Formula & Symmetry & Case & Functional & Remark & Result \\
\hline
monoclinic hafnium oxide & P2$_1$/c & calcium substituting for hafnium paired with zirconium substituting for hafnium, charge -1, spin 1/2, about C1 symmetry, nucleus: Hf with 7 O at 1.97 to 2.27 Å, 2.12 Å from the atom with the most spin & r2SCAN on HSE06 geometries & this charge is never the stable one; the isotropic part lacks core polarization & Hf-177 isotropic HFCC -19.2 MHz; dipolar ¹⁷⁷Hf hyperfine coupling constant T (A∥ = a$_{iso}$ + 2T) 1.85 MHz \\
Ge(110) capped by a monolayer of H, one on each topmost Ge & - & etch step Br2(g) → Br (held as an anion, near the surface but with no covalent bond to it) + Br (on the site's own Ge and its neighbour Ge), with the surface's Ge-Ge (the named bond) parted (the first reaction of Br2 near the Ge-Ge chain bond of (*Ge)(*GeH)2GeBr), cell area 1.36 nm² & transition-state theory on HSE06-D3(BJ)//r2SCAN+rVV10 & r2SCAN+rVV10 missed its lab check on barriers; a lower path may exist; another bond may react more easily & log10 r (r in s⁻¹ per free site) from the gas phase at 1 Torr, 25 °C -7.1; log10 r (r in s⁻¹ per free site) from the gas phase at 1 Torr, 250 °C -3.2; log10 r (r in s⁻¹ per free site) from the gas phase at 1 Torr, 600 °C -1.0; log10 of the first-order rate constant in s⁻¹ for reaction of the adsorbed reactant at 25 °C -2.9; log10 of the first-order rate constant in s⁻¹ for reaction of the adsorbed reactant at 250 °C 3.7; log10 of the first-order rate constant in s⁻¹ for reaction of the adsorbed reactant at 600 °C 7.2 \\
(100) surface of HfF$_4$ & - & ligand transfer F* + Sn(CH3)4 → CH3* + SnF(CH3)3, which hands CH3 to a top Hf atom (originally bonded to 6 F), cell area 1.52 nm² & RPBE//r2SCAN+rVV10 & r2SCAN+rVV10 missed its lab check on barriers & intrinsic activation energy (relative to the adsorbed reactant) 0.57 eV; energy of the transition state relative to the isolated reactants 1.22 eV; barrier for the reverse step, starting from the adsorbed products 0.38 eV \\
the gas-phase reaction HfCl3(OAc) → HfCl3 + OAc & - & - & CCSD(T)//PBE0-D3(BJ) & not checked against measurements; the program warned about an electronic state & bond dissociation energy at 298 K (as an enthalpy) 557.0 kJ mol⁻¹ \\
Al_Ga-F complex near the a-HfO$_2$/a-InGaZnO$_4$ interface & - & 1.0 angstroms inside the InGaZnO$_4$ (amorphous) from interface 1 & HISS & one site in one model; the passivant doesn't stay bonded at the defect; includes a wider rearrangement of the stack; not checked against measurements & E$_{bind}$ of F (isolated-atom reference, positive = stable against loss of the atom), same charge 0 with and without the atom 2.09 eV; binding energy of F relative to a free F atom (positive if bound), Fermi level at the VBM of amorphous InGaZnO$_4$ 5.06 eV; detachment energy of fluorine as a free atom when the Fermi level lies at midgap of amorphous InGaZnO$_4$ 3.28 eV \\
AlP (space group F-43m) doped with 7.6×10²⁰ cm⁻³ Cd occupying 3.12% of the Al sublattice & - & periodic neutral impurities, r2SCAN lattice of the undoped host, spin-orbit coupling neglected & TASK on r2SCAN geometries & the same calculation in HSE06 missed its lab check & rigid-band m*$_{opt}$ of the dopant-free host at matched hole concentration 0.631 m_e; unscreened intraband plasma energy ħω_p of the dopant-free host with the Fermi level rigidly shifted to the same hole density 1.29 eV \\
Mo(NH$_3$)(CO)$_6$_ads → Mo(NH$_3$)(CO)$_5$_ads + CO_ads on Mo$_2$N(001) (β phase, Mo/N surface termination) & - & - & harmonic transition-state theory on RPBE//rev-vdW-DF2 & the path may rise further; only an estimate, as no saddle converged & log10 of the rate constant of the forward reaction in s⁻¹ at 200 °C 12.3; log10 of the rate constant of the forward reaction in s⁻¹ at 300 °C 12.3; log10 of the rate constant of the forward reaction in s⁻¹ at 400 °C 12.3; log10 of the reverse reaction rate per site in s⁻¹ at unit coverages and 300 °C -10.1 \\
a-InGaZnO$_4$ surface at a coverage of 6.9 OH/nm² & - & band of the antisymmetric Mo-O stretch of O bonded to Mo (one mode per cell) at the reacting site before the step O-H* + O-MoO2Cl* → (O)2MoO2* + HCl (earlier: MoO2Cl2 binds at O-H and loses Cl as HCl), simulation cell of 1.2 nm² & rev-vdW-DF2 & not checked against measurements; one small patch, and a learned potential made the glass & I$_{IR}$ per cell (E ⊥ surface) 28 km/mol \\
hydrolysis of the Si–O bond in the SiO$_2$ cluster model SiF$_3$-OSi(OH)$_3$ by H2O in aqueous solution & - & extra explicit H2O: 6, medium: pure water, mechanism: associative & LC-ωPBE-D3(BJ)/SMD//B3LYP-D4 & this method missed its lab check; the vibrations don't confirm a saddle & ΔG$_{TS4}$ relative to the sum of the isolated reactants (Si-O scission, T = 25 °C) 18.6 kJ mol⁻¹ \\
a-In–Ga–Zn–O with cation ratio In:Ga:Zn = 3:1:1 & - & O atom (bonded to 2 In and 1 Ga; 3.24 Å from the defect) at an O vacancy (charge +2; the missing O was bonded to 4 In; nearest metals In at 2.2 Å, In at 2.4 Å, In at 2.5 Å, In at 2.8 Å and Zn at 3.3 Å) & HSE06 on r2SCAN geometries & such values missed their lab check; a learned potential made the glass; includes a lasting rearrangement of the glass & ¹⁷O quadrupole coupling constant (C_Q) 3.85 MHz \\
α-cristobalite SiO$_2$(101) with a single-silanol density of 4.9 nm⁻² & - & band of the Al-C stretch of CH3 bonded to Al (mixed with the antisymmetric Al-O stretch of O bonded to two Al and C; one mode per cell) at the reacting site after the step O-SiMe3* + [AlMe2(OiPr)]2 → O-Al2Me3(OiPr)2* + SiMe4 (earlier: SiMe3(NMe2) binds at O-H and loses NMe2 as HNMe2), simulation cell of 1.6 nm² & r2SCAN+rVV10 & such values missed their lab check in r2SCAN+rVV10; the product may have lower forms; less sure, as it couples to atoms that were held & harmonic vibrational frequency 709 cm^-1; harmonic frequency of the deuterated isotopologue (D replacing H) 666 cm^-1 \\
surface reaction AlHI$_2$* → AlHI* + I* on aluminum-terminated D023-ZrAl$_3$(110) & - & - & harmonic transition-state theory on RPBE//rev-vdW-DF2 & - & log10 of the rate constant of the forward reaction in s⁻¹ at 200 °C 10.7; log10 of the rate constant of the forward reaction in s⁻¹ at 300 °C 11.0; log10 of the rate constant of the forward reaction in s⁻¹ at 400 °C 11.2; log10 of the reverse reaction rate per site in s⁻¹ at unit coverages and 300 °C 11.0; log10 of the probability of reaction per surface impingement from the gas at 300 °C 0.0 \\
wurtzite ZnO & P63mc & Ga on Zn's site next to a vacancy of O, net spin 1 μB at charge +2 and 0 μB at charge +1 & r2SCAN + one-dimensional multiphonon theory with HSE06 coupling & one charge is never the lowest (negative U); the pair isn't bound at some charges; one charge would lose its carrier to a band; such values missed their lab check badly, and real capture can be far faster & σ$_p$(T = 300 K) for direct multiphonon capture of a hole at a defect of charge +1 6.7e-24 cm² \\
bulk ScF3 & Pm-3m & etch reaction ScF3(s) + 2 Htfac(g) → ScF(tfac)2(g) + 2 HF(g) (tfac = trifluoroacetylacetonate) & ωB97M-V//r2SCAN+rVV10 & only r2SCAN+rVV10 has a lab check's verdict & overall ΔE per removed atom 2.44 eV \\
(010) surface of YF$_3$ & - & reaction YBr2* + F* + SiBr4(g) → YBr3* + SiFBr3(g) at a top Y atom (originally bonded to 8 F), cell area 1.66 nm² & rev-vdW-DF2//r2SCAN+rVV10 & not checked against measurements & reaction energy of ligand uptake -0.29 eV \\
the aqueous cleavage of the Ge-O bond of Ge(OH)3-OSiH3 (a cluster model of SiGe's oxide) by OH⁻ & - & 2 further explicit waters, etchant at 1 mol/L, associative path & ωB97M-V/C-PCM//B3LYP-D4 & this method missed its lab check & maximum Gibbs energy rise from the reactants or any minimum to a later transition state at 25 °C 29.2 kJ mol⁻¹; per-bond log10 TST rate (rate in s⁻¹) for 1 M etchant at T = 25 °C 7.7 \\
the transition state of the gas-phase ligand exchange TaH2Cl3 + SiH4 → TaH3Cl2 + SiH3Cl & - & singlet path & ωB97X-D3(BJ) & - & length of the forming Si–Cl bond 2.28 Å; BO_Mayer(Si–Cl) of the forming bond 0.69 \\
a-In–Ga–Zn–O with cation ratio In:Ga:Zn = 3:2:1 & - & O atom (neighbours Ga at 1.79 Å (which has 4 O), Zn at 1.99 Å (5 O), In at 2.17 Å (6 O); 3.92 Å from the defect) at an O vacancy (charge 0; the missing O was bonded to 2 In, 1 Ga and 1 Zn; nearest metals In at 1.7 Å, Ga at 1.8 Å, Zn at 2.2 Å, In at 2.4 Å and In at 3.4 Å) & r2SCAN with a full core hole & such values missed their lab check; a learned potential made the glass & shift in the O K-edge absorption threshold with respect to the same atom without the defect -0.42 eV; ΔE$_{centroid}$ (O K-edge XAS, relative to the same atom without the defect) 0.12 eV \\
amorphous ternary oxide containing indium and gallium in a mole ratio of 1 to 2 & - & O atom (bonded to 1 In and 3 Ga; 3.86 Å from the defect) at interstitial H (charge +1; as a hydroxyl; nearest metals Ga at 2.2 Å, Ga at 2.4 Å, Ga at 2.7 Å, Ga at 2.7 Å and Ga at 2.8 Å) & HSE06 on r2SCAN geometries & such values missed their lab check; a learned potential made the glass; includes a lasting rearrangement of the glass & ¹⁷O quadrupole coupling constant (C_Q) -2.50 MHz \\
niobium trialuminide & I4/mmm & Y solute, chemical potentials bounded by the elemental phases or spontaneous vacancy formation, competing compounds not considered & RPBE on r2SCAN geometries & the same calculation in r2SCAN missed its lab check & equilibrium activation energy Q for diffusion via Al vacancies in the Nb-rich limit, measured from its lowest-energy site 2.79 eV; equilibrium activation energy Q for diffusion via Al vacancies in the Al-rich limit, measured from its lowest-energy site 5.53 eV \\
bare Mo(110) & - & surface Mo atom (bonded to 10 Mo, and to N of the adsorbate; 0.1 Å above the adsorbate-free surface's top heavy atom; one of 5 alike) beside reacted W(NtBu)2(NMe2)2 (split into C10H24N3W (on Mo) and C2H6N (on Mo)), coverage 0.65 per nm² & r2SCAN+rVV10 & other products may be lower & minimum Mo–Mo bond length 2.67 Å; largest bond length d(Mo–Mo) 3.23 Å; Mo–N bond length to the adsorbate 2.34 Å \\
amorphous Ga2O3 & - & O atom (bonded to 3 Ga; 3.51 Å from the defect) at an O vacancy with one H 2.4 Å away (charge -1; as H on metal; the missing O was bonded to 4 Ga; the metals nearest to the vacant site are Ga at 1.2 Å, Ga at 1.5 Å, Ga at 3.2 Å, Ga at 3.4 Å and Ga at 3.4 Å) & r2SCAN & such values missed their lab check; a learned potential made the glass; metals trap two of the electrons & ¹⁷O quadrupole coupling constant (C_Q) 4.13 MHz; asymmetry η$_Q$ of the quadrupole coupling tensor 0.24 \\
the reaction chd* → cyclo[CH2CHCHCHCHCH]* + H* on Ru(0001) precovered with 0.6 cymene per nm² & - & 1.59 nm² cell, chd: 1,3-cyclohexadiene, cymene: p-cymene & optB88-vdW//rev-vdW-DF2 & the same calculation in rev-vdW-DF2 missed its lab check on clean surfaces' barriers; the clean surface's cell may differ in width & change in apparent activation energy relative to the clean surface, both measured from the gas phase 0.21 eV \\
4H-silicon carbide & - & iron at an interstitial site, 4H polytype, charge +2, atom: Si with 4 C at 1.79 to 1.96 Å and 1 Fe at 2.11 Å, 2.1 Å from the defect & PBEsol ΔSCF on r2SCAN geometries & such values missed their lab check; the frozen core may make Si's shifts 10 to 20% too large & Si 2p binding energy shift with respect to the corresponding site in the pristine bulk 1.15 eV; Si 2p core-level shift with respect to the site-averaged pristine bulk value 1.17 eV \\
TiB2 & P6/mmm & dissolved Os, rich limits set by the pure elements or spontaneous vacancies, ignoring other compounds & optB86b-vdW on r2SCAN geometries & the same calculation in r2SCAN missed its lab check; may not be converged with the cell's size; this route is in doubt & equilibrium activation energy Q for diffusion via Ti vacancies in the Ti-rich limit, measured from its lowest-energy site 10.20 eV; equilibrium activation energy Q for diffusion via Ti vacancies in the B-rich limit, measured from its lowest-energy site 6.91 eV \\
clean GaN(0001) surface with gallium adatoms in a (2×2) arrangement & - & reaction B(C2H5)3(g) → B(C2H5)2* + C2H5* (dissociative adsorption; B(C2H5)2 goes to the Ga adatom and C2H5 to the Ga rest atom) at an adatom and the nearest rest atom (bare Ga and bare Ga), surface supercell of 1.05 nm² & HSE06-D3(BJ)//r2SCAN+rVV10 & not checked against measurements & reactant adsorption energy (negative if bound) -1.14 eV; energy of the product relative to the separated reactants -0.83 eV \\
gaseous Y(NH2)(OiPr)2 & - & name: amidodiisopropoxoyttrium & ωB97M-V without VV10//ωB97X-D3(BJ) & not checked against measurements & rotationally averaged electronic polarisability in the static limit 20.1 Å³ \\
the reaction HF* → F* + H* on Si-terminated PtSi(011) (axes b < a < c) precovered with 5.7 F per nm² & - & 1.58 nm² cell & harmonic transition-state theory on rev-vdW-DF2 & this method missed its lab check on clean surfaces' barriers; the surface itself rearranges; counts from the reactant's rearranged layer; the top may be too high, as its layer is in a higher form than the reactant's & log10 of the reactive uptake coefficient at 300 °C, excluding site blocking by the layer -9.5 \\
monolayer MoSe$_2$ with an adsorbed In_4 cluster & - & most favorable adsorption geometry found, cluster unreacted with the surface & r2SCAN+rVV10 & this method missed its lab check & energy per atom to break the cluster up completely into isolated adatoms on the surface 0.55 eV; energy cost of splitting off one atom as an isolated adatom 1.23 eV; binding energy per atom relative to free atoms (positive = bound) 1.76 eV; dissociation energy into adsorbed 2-atom and 2-atom clusters 1.57 eV \\
a-In–Ga–Zn–O with cation ratio In:Ga:Zn = 1:3:6 & - & nearest metal to an H on metal at an O vacancy holding one H (charge -1; with two electrons trapped on metals) & r2SCAN & such values missed their lab check; a learned potential made the glass; most sites may ionize in a larger cell; most sites are probably less stable than at charge +1 & site-averaged magnitude of the ⁷¹Ga NMR quadrupolar coupling C_Q (11 such Ga sites) 21.0 MHz; smallest absolute ⁷¹Ga NQCC (C_Q) across 11 sites where that atom is Ga 10.7 MHz; max abs(C_Q) of ⁷¹Ga for 11 sites with Ga as that atom 29.1 MHz; 1σ variability of the ⁷¹Ga QCC magnitude (C_Q) among 11 Ga sites 6.4 MHz \\
bare alpha-Al$_2$O$_3$ (0001) & - & C atom (bonded to 3 H and F) of intact adsorbed CH3F, adsorption density 0.73 nm⁻² & PBEsol ΔSCF on r2SCAN+rVV10 geometries & its lab check passed, but had no case like this; less sure, as electrons probably drifted into a level that the hole pulls down & E$_B$(C 1s) (adsorbate-free surface E$_{vac}$ = 0, calibrated to one experimental line) 293.21 eV \\
a bilayer of boron phosphide on MoSSe (S-Mo-Se from the bottom) in AbA Ca stacking & - & sites lettered from the bottom, anions in capitals, strained to a common lattice & optB86b-vdW & not checked against measurements & electrostatic potential difference (vacuum above minus vacuum below) 904.8 mV; LB mode frequency (rigid-layer approximation) 51.2 cm^-1 \\